compound  symmetry  system  functional  minimum optical phonon frequency ω$_{min}$ at the Γ point (imaginary modes negative) [cm⁻¹]
trigonal CdMgO$_{3}$Zn  P3m1  -  PBEsol  103.8
delta′-NbN  P63/mmc  +3% biaxial strain in the (0001) plane  r2SCAN  144.0